At the r2SCAN+rVV10 level, an unsupported 8-cation-layer ZrO2 (111) slab cleaved from the monoclinic P21/c phase (uncapped, lattice free to relax in plane, pre-relaxation areas) (remark: not checked against measurements) shows a surface energy (mean of both faces) of 1.53 J/m2, an energy relative to the bulk monoclinic (P21/c) phase of 294.9 meV per cation and a magnitude of the difference between its faces' vacuum levels of 0.00 eV.